r²SCAN with HSE06 band edges gives the Mo_V defect in LiVO2(TeO3) in P212121, orthorhombic (remark: further charges may be stable) a peak emission energy E_em for hole capture at charge 0 (if radiative) of 1.63 eV.